{"compound": "In2Ti2O7", "space_group": "C2/m", "method": "HSE06", "calculated band-gap energy [eV]": 4.9}